Computed values

compound & space group & theory & result \\
\hline
CuNb$_{2}$Sc$_{2}$P$_{4}$ & P-6m2 & r²SCAN & heat of formation -1.11 eV per atom \\
ScTlO$_{2}$ & R-3m & r²SCAN & mean atomic volume 14.6 Å3/atom \\